Simulation summary

| formula | case | theory | energy relative to the unstrained cell [meV/atom] | mean in-plane stress, positive in tension [GPa] |
|---|---|---|---|---|
| B1 lead telluride | +1.5% biaxial strain in the (001) plane, other dimensions held | DFT-PBEsol | 5.719 | 1.761 |
| zinc-blende aluminum phosphide | -0.8% biaxial strain in the (110) plane | WC | 1.478 | -1.406 |